DFT results

[WC] Au5Cu4Al (P4/mmm), Pd substituting for Au (next to 2 Au and 8 Cu), 1 in 20: density of states within about 0.4 eV of the Fermi energy = 0.281 states/eV per atom
[r2SCAN meta-GGA] CaMgLa4Se3S3 (P2/m): volumetric mass density = 5.175 g/cc, ⟨dNN⟩ = 2.846 Å, cell length a = 7.170 Å, lattice constant b = 4.155 Å, lattice parameter c = 10.27 Å, lattice angle β of the conventional cell = 90.45 °
[DFT (PBEsol)] SrIrIn2Ga2 (Pmma, no. 51): density of states within about 0.4 eV of the Fermi energy = 0.287 states/eV per atom, G_VRH = 44.14 GPa, Young's modulus (Voigt–Reuss–Hill average) = 110.8 GPa, Poisson's ratio (Hill) = 0.255, vL (polycrystal) = 3.977 km s⁻¹, aggregate shear-wave velocity VS = 2.280 km s⁻¹
[DFT (PBEsol)] PtTe2 (P-3m1, no. 164), P_{Pt} center, 1 in every 9 substituted (remark: doubtful): density of states within about 0.4 eV of the Fermi energy = 0.392 states/eV per atom
[DFT (PBEsol)] RhIn2, film, in (10-10) orientation,, thickness ~13 Å, Al replacing the outermost In atoms: work function φ = 4.40 eV
[HSE06 hybrid DFT] Fe2RhPd (P4/mmm), neutral Pd vacancy, 32-atom cell: max. atomic spin moment ms = 3.716 μB
[HSE06 hybrid DFT] Ba2WO3F4 (Cc, no. 9), As_{O} center (site 3 of 3), 1 in every 12 substituted: theoretical maximum bandgap in the neighbourhood of the Fermi energy = 2.129 eV, theoretical ε(lowest unoccupied) − ε(highest occupied) = 2.129 eV, net spin magnetic moment per cell = 1 μB, max. atomic spin moment ms = 0.469 μB
[HSE06 hybrid DFT] WPt5Zn4 (P4/mmm, no. 123), (101) facet, 5.5-Å-thick slab: theoretical energy gap = 0.00 eV